Q: What does DFT (r2SCAN) give for ruthenium interstitial in amorphous Y2O3 (q = 0, ensemble mean over amorphous models, lowest-energy site in each) (remark: a learned potential made the glass)?
A: The atoms-in-molecules (AIM) charge on Ru is 0.08 e and the net spin moment is 0.0 μB.

Task: estimate the DFT (r2SCAN) result for ruthenium replacing titanium in orthorhombic titanium monosilicide [No. 62].
Answer: partial charge on ruthenium from Bader analysis -0.58 e, Ru magnetic moment 0 μB, trace of the relaxation volume tensor -3.4 Å³, closest Ru-Si contact 2.50 Å and closest Ru-Ti contact 3.23 Å

Q: What does r2SCAN on r2SCAN+rVV10 geometries give for a surface Ru atom (bonded to 9 Ru, and to O of the adsorbate; level with the adsorbate-free surface's top heavy atom; one of 2 alike) beside intact adsorbed Si(nPr)(OMe)3 on bare Ru(0001) (coverage 0.63 per nm²)?
A: The Bader effective charge of ruthenium in the ground state is 0.10 e and the Ru Bader charge (core-hole state, incl. hole charge) is -0.18 e.

Task: estimate the DFT (r2SCAN) result for an extra Ru atom in amorphous SrTiO3 (charge +2, mean over cells' lowest sites) (remark: a learned potential made the glass).
Answer: atoms-in-molecules (AIM) charge on Ru 1.08 e and net spin moment 1 μB

Q: What does DFT (r2SCAN) give for ruthenium interstitial in amorphous GeO2 (net charge 0, mean of the cells) (remark: a learned potential made the glass; an electronic state is unsure)?
A: The Bader charge of Ru at the migration saddle point is 0.48 e, the M_tot (migration transition state) is 2 μB, the NN distance of Ru (migration transition state, TS) is 2.29 Å and the E_strain(TS) of the amorphous host, migration is 1.48 eV.